First-principles data

thermal ALD of RhSi on Si-terminated MnP-type RhSi(011) (axes b < a < c) from RhCp(CO)2, then SiH3N(CH3)2, doses: 10 Pa for 2 s then 100 Pa for 10 s, with 5 s purges; a mean-field microkinetic model on RPBE//rev-vdW-DF2 (worse than guessing on published processes) (remark: this model missed its lab check; the model has no sink for the precursor's carbon, so any that stays limits growth; no growth of RhSi, with solid SiC favoured; that may be false, as this functional puts deposition too far uphill); net per-cycle Rh growth at 100 °C: 0.00 atoms/nm²; net per-cycle Si growth at 100 °C: 0.00 atoms/nm²; net per-cycle Rh growth at 200 °C: 0.00 atoms/nm²; net per-cycle Si growth at 200 °C: 0.00 atoms/nm²
tetragonal (P42/nmc) ZrO2 doped with 12.5 at.% Ti (cation basis), Zr28Ti4O64 SQS supercell, one configuration, matched to the polar phase's (111) plane at 0% biaxial strain, own lowest-energy orientation; DFT-PBEsol (remark: not checked against measurements; the tetragonal cell is distorted, and is tetragonal only on average); min(a_pc, b_pc, c_pc): 5.038 angstrom; median of the three pseudocubic lattice parameters: 5.048 angstrom; longest cell edge in the pseudocubic setting: 5.235 angstrom
HZO (space group Pc), Al atom occupying a Hf lattice site complexed with an Al atom occupying a Hf lattice site, polar orthorhombic phase, Hf and Zr in alternate (001) planes, charge -2, atom: Al with 6 O at 1.85 to 2.22 Å, part of the defect; HSE06 ΔSCF on r2SCAN geometries (remark: such values missed their lab check, which had only other elements); Al 2p core-level shift with respect to Al_Hf in the -1 charge state: -0.58 eV
the gas-phase dissociative electron attachment e⁻ + InMe2Ph → InMePh⁻ + CH3; ωB97M-V//ωB97X-D3(BJ) (remark: not checked against measurements); reaction threshold energy from thermochemistry at 0 K: 1.24 eV
cleavage of the AlH3–H2O bond in gas-phase AlH3(OH2); B2GP-PLYP-D3(BJ)//ωB97X-D3(BJ) (remark: not checked against measurements); dissociation energy at 0 K: 0.73 eV
amorphous SiO2 with 4.1×10¹⁴ OH/cm², reaction O-H* + MoO2Cl2 → O-MoO2Cl* + HCl at a full inhibitor layer of pivalic acid (bound by tBuCOOH + OH* → C5H9O2* + H2O; 2.8 per nm²), less one molecule per cell,, 1.45 nm² supercell, gas pressure 10 Pa; transition-state theory on ωB97M-V//r2SCAN+rVV10 (remark: not checked against measurements; one patch of a glass that a learned potential made; the slab has a lower form; with estimated vibrations); log₁₀ of the net reaction rate per surface site (s⁻¹) at 250 °C, side reactions ignored: -1.2; log₁₀ of the net reaction rate per surface site (s⁻¹) at 400 °C, side reactions ignored: -1.2; log₁₀ of the net reaction rate per surface site (s⁻¹) at 550 °C, side reactions ignored: -1.1
gold (space group Fm-3m), free-standing 0.24 nm thick (111) film, 1 ML, T = 300 K, I ∥ [10-1]; PBEsol on rescaled r2SCAN geometries (remark: not checked against measurements); Sharvin conductance per width G_Sh/W at a Fermi-level offset of -0.2 eV: 2.98 G₀/nm; Sharvin conductance per width G_Sh/W at a Fermi-level offset of -0.1 eV: 3.13 G₀/nm; Sharvin conductance per width G_Sh/W at a Fermi-level offset of +0.1 eV: 3.21 G₀/nm; Sharvin conductance per width G_Sh/W at a Fermi-level offset of +0.2 eV: 3.25 G₀/nm
nickel monosilicide (space group Pnma), Cl trapped at a vacancy of Ni, Cl coordinated by 5 Ni and 1 Si, one Si displaced from its lattice site onto the Ni sublattice; DFT (r2SCAN); closest Cl-Ni contact: 2.22 angstrom; closest Cl-Si contact: 2.76 angstrom; off-center displacement of Cl from the vacancy at the nearest ideal Si site: 0.36 angstrom
amorphous InGaZnO4 quenched at 3 K/ps, Ga atom (bonded to 5 O at 1.89 to 1.98 Å), defect-free quenched configuration #7; HSE06 on r2SCAN geometries (remark: such values missed their lab check; a learned potential made the glass); NQCC C_Q for Ga-71: -15.3 MHz
gas-phase reaction Cu(hfac)(vtms) + NH3 → Cu(NH2)(vtms) + Hhfac, hfac: hexafluoroacetylacetonato, vtms: vinyltrimethylsilane; ωB97M(2)//PBE0-D3(BJ) (remark: not checked against measurements); ΔrH(298 K): 147.7 kJ mol⁻¹
an isolated pair of neutral Ni and Os atoms, lowest electronic state found, head-on collision, by centre-of-mass energy; scalar-relativistic CCSD(T) (remark: not checked against measurements; lacks spin-orbit coupling, which matters here; less sure, as one determinant describes the pair poorly); apsis of the collision at 1 eV: 1.762 angstrom; apsis of the collision at 3 eV: 1.675 angstrom; apsis of the collision at 10 eV: 1.506 angstrom
a Si vacancy near the interface of SiO2 on Si(001) (model 3), 8.8 Å into the Si from interface 2, at a site bonded to 4 Si; DFT (r2SCAN) (remark: one site in one model; the defect moves or rebonds away from this site; the same calculation in HSE06 missed its lab check); effective Hubbard correlation energy U of the defect at charge 0: 0.53 eV
H on S's site in free-standing monolayer 2H-MoS2; dielectric-dependent range-separated hybrid r2SCAN (remark: such values missed their lab check); (0/+1) thermodynamic transition level above the valence band edge: 0.97 eV; (0/+1) thermodynamic transition level below the conduction band edge: 1.79 eV; position of the +1/0 defect transition level relative to E_vac: -5.69 eV; (-1/0) thermodynamic transition level above the valence band edge: 1.92 eV; (-1/0) thermodynamic transition level below the conduction band edge: 0.83 eV; position of the 0/-1 defect transition level relative to E_vac: -4.74 eV
Pd5SeTl (space group P4/mmm), r2SCAN lattice parameters and atomic positions; r2SCAN+SOC + Boltzmann transport with a constant mean free path (remark: the same calculation in r2SCAN missed its lab check); low-field ordinary Hall constant at 295 K for a field applied along the a direction (positive if hole-like): -3.89 ×10⁻¹⁰ m³/C; weak-field ordinary Hall constant at 295 K for a c-axis field (positive if hole-like): -3.96 ×10⁻¹⁰ m³/C; ordinary ⟨R_H⟩ (295 K, B → 0, orientation average): -3.91 ×10⁻¹⁰ m³/C
single Ta atom on freestanding pristine monolayer 1H-TaS2, at its adsorption site; rev-vdW-DF2 (remark: the same calculation in r2SCAN+rVV10 missed its lab check); d_⊥ from the sheet mid-plane: 2.19 angstrom
α-alumina, Si atom occupying an Al lattice site, charge +1, atom: O with 1 Si at 1.76 Å and 3 Al at 1.90 to 2.10 Å, 1.8 Å from the defect; PBEsol ΔSCF on r2SCAN geometries (remark: such values missed their lab check); O 1s core-electron binding energy shift (ΔCEBE) relative to the pristine lattice: 0.81 eV
gas-phase reaction SiH3(OMe) → SiH4 + HCHO; transition-state theory on ωB97M-V//PBE0-D3(BJ) (remark: not checked against measurements); log10 of the first-order rate coefficient at the high-pressure limit, in s⁻¹, at 200 °C: -21.5; log10 of the first-order rate coefficient at the high-pressure limit, in s⁻¹, at 300 °C: -15.5; log10 of the first-order rate coefficient at the high-pressure limit, in s⁻¹, at 400 °C: -11.2
monoclinic ZrO2 (space group P21/c), Os on Zr's site, net spin 2 μB at charge +2 and 3 μB at charge +1; r2SCAN + one-dimensional multiphonon theory with HSE06 coupling (remark: a lower electronic state was found; the carrier changes its orbital on the way; from an extrapolated curve; other routes probably dominate; depends on where the coupling is taken; such values missed their lab check badly, and real capture can be far faster); direct non-radiative multiphonon capture cross-section for electrons at 300 K, defect initially in charge state +2: 5.4e-20 cm²
wurtzite GaN (space group P63mc), Ta migration by the interstitial mechanism, path: the lowest for long-range travel within one plane, charge +2; DFT-PBEsol (remark: a rival form or path lies close; the supercell may bias an open shell's anisotropy; not checked against measurements); strain derivative of the migration barrier for biaxial strain in the (001) plane (tensile positive): -97 meV/%; lower limit over orientations of the slope of hopping barrier versus tensile strain, uniaxial loading along [100]: -89 meV/%; largest (most positive) strain coefficient of the migration energy among orientations, under uniaxial tension along [100]: 63 meV/%
single gas-phase pair of neutral Ta and Tl atoms, lowest electronic state found, interaction energy divided by the bare nuclear Coulomb repulsion; scalar-relativistic r2SCAN (remark: not checked against measurements); Coulomb screening function at an internuclear distance of 1 Å: 0.00390; Coulomb screening function at an internuclear distance of 1.1 Å: 0.00273
[010] symmetric tilt grain boundary with (101) boundary plane in C11b MoSi2; DFT (r2SCAN) (remark: not checked against measurements); grain-boundary energy, γ_GB: 0.573 J/m^2; ΔV/A: 0.08 angstrom
reaction Mo(CH3)Cp2Cl* → MoCp2Cl* + CH3* on Mo(110); rev-vdW-DF2 (remark: this method puts whole depositions too far uphill); ΔE_rxn (species adsorbed separately): -0.38 eV
bare W(110), (cyclopentadienyl)tris(dimethylamido)hafnium adsorbed on a full inhibitor layer of acetylacetone (enol) (bound by Hacac → C5H7O2* + ½ H2; 2.7 per nm²), 1.48 nm² cell, gas at 10 Pa; transition-state theory on optB88-vdW//r2SCAN+rVV10 (remark: not checked against measurements; with estimated vibrations); log10(θ) at adsorption-desorption equilibrium for the intact molecule, 250 °C, reactions ignored: -6.8
Si3N4 with an overlayer of SiO2 (model 2), O atom (bonded to 2 Si at 1.67 to 1.68 Å with an angle of 114°; 2.5 Å from the defect's centre; 2.0 Å into the amorphous Si3N4 from the interface) at a Si dangling bond (backed by three N) (charge -1; 2.5 Å into the amorphous Si3N4 from the interface) in a stack; PBEsol ΔSCF on HSE06 geometries (remark: atoms' shifts narrowly missed their lab check; one small model of the interface); O 1s binding energy shift with respect to the same atom without the defect: -1.19 eV; O 1s ΔBE, initial-state part (with defect minus without, same atom): -1.12 eV; screening part of the defect-induced O 1s core-level shift (same atom, with vs. without the defect): -0.07 eV